First-principles data

DFT (PBEsol) run on L12 PdCu3 [Pm-3m], on the lattice of AuCu3 finished: density of states within about 0.2 eV of the Fermi energy = 0.366 states/eV per atom
DFT (r2SCAN) run on WC-type MoC, under 2.5 GPa finished: density of states within about 0.2 eV of the Fermi energy = 0.185 states/eV per atom, Fermi-surface average of v_F = 5.943 10⁵ m/s
DFT (PBEsol) run on NbWMoNi [F-43m, No. 216] finished: density of states within about 0.2 eV of the Fermi energy = 1.211 states/eV per atom, Fermi-surface average of v_F = 2.638 10⁵ m/s, G_H = 50.27 GPa, isotropic Young's modulus in the Voigt–Reuss–Hill (VRH) scheme = 141.2 GPa, elastic stiffness constant C11 = 270.0 GPa, elastic stiffness constant C12 = 235.4 GPa
revPBE run on hexagonal close-packed Ag, ε_[1-100] = +2%, uniaxial finished: density of states within about 0.2 eV of the Fermi energy = 0.289 states/eV per atom, Fermi-surface average of v_F = 13.38 10⁵ m/s, intraband plasma frequency ω_p (isotropic average) = 8.918 eV, product of resistivity and electron mean free path, averaged over directions = 8.718 10⁻¹⁶ Ω m², uniaxial stress (tension positive) = 1.766 GPa; vs observed: unstrained Ag (Fm-3m): plasma energy 8.81 eV